Ru in the Σ11 (332) symmetric grain boundary with a [1-10] tilt axis in bcc Mo, dopant on Mo site, 4.3 dopant atoms/nm²
functional: PBEsol + Landauer transport
remark: the same calculation in r2SCAN missed its lab check on pure metals' clean boundaries; the functionals differ widely on the added resistance; may not be converged
change in specific resistance relative to the clean grain boundary: -0.089 fΩ m²
RA product: 0.797 fΩ m²
mean reflection coefficient for electrons: 49.8 %
area-normalised Landauer conductance, G/A: 0.6249 ×10¹⁵ S/m²

W at the Σ9 (221)[1-10] symmetric tilt grain boundary in fcc Ir, substituting for Ir, 4.51 solute atoms per nm²
functional: r2SCAN + Landauer transport
remark: this method missed its lab check on pure metals' clean boundaries; may not be converged
change in specific resistance relative to the clean grain boundary: 0.256 fΩ m²
RA product: 0.891 fΩ m²
mean reflection coefficient for electrons: 63.5 %
area-normalised Landauer conductance, G/A: 0.7132 ×10¹⁵ S/m²